First-principles data

Formula, Symmetry, Theory, Result
BiF₆Zn, P3̄1c, r2SCAN, shear modulus 22.1 GPa; Young's modulus 51.8 GPa; Poisson ratio 0.17; density 5.58 g/cm³; hydrostatic bulk modulus 23.5 GPa; universal anisotropy index 1.8
Au₂Cu₃Sr, P6/mmm, r2SCAN, nearest neighbours (Cu–Au) 2.63 Å; nearest neighbours (Sr–Au) 3.14 Å